## Al6SbAs4P (Cm)
BLYP results
m_h* (harmonic average over directions): 0.310 m_0

## Sn2SiGeO8 (Pmmm)
SCAN results
m_h* (harmonic average over directions): 1.714 m_0

## SnSi3O8 (P2)
GGA-PBE results
remark: doubtful
m_h* (harmonic average over directions): 1.420 m_0

## NaYS2 (R-3m)
r²SCAN results
m_h* (harmonic average over directions): 0.598 m_0

## Al5P3As2 (R3m)
GGA-PBE results
m_h* (harmonic average over directions): 0.353 m_0

## Ba3Sr2CdO6 (Pmmm)
GGA-PBEsol results
remark: doubtful
m_h* (harmonic average over directions): 0.854 m_0

## BeZn3S4 (P-43m)
PBE+U results
m_h* (harmonic average over directions): 0.465 m_0
alloy formation enthalpy from the F-43m parent compounds BeS and ZnS: 22.97 meV atom⁻¹

## Ba4Si3GeO12 (P1)
vdW-DF-cx results
m_h* (harmonic average over directions): 3.723 m_0

## InAlS3 (R-3)
GGA-PBE results
m_h* (harmonic average over directions): 0.720 m_0
modulus of rigidity (Hill average): 32.74 GPa
VRH-averaged elastic modulus E: 86.60 GPa
elastic stiffness constant C11: 139.7 GPa
elastic stiffness constant C12: 66.56 GPa

## Cd2As3P (C2)
GGA-PBEsol results
remark: doubtful
m_h* (harmonic average over directions): 0.181 m_0

## CsRb6Na5O12 (Pmm2)
GGA-PBEsol results
m_h* (harmonic average over directions): 3.677 m_0

## cubic BaSnO3 (Pm-3m)
r2SCAN+D3(BJ) results
remark: doubtful
m_h* (harmonic average over directions): 1.017 m_0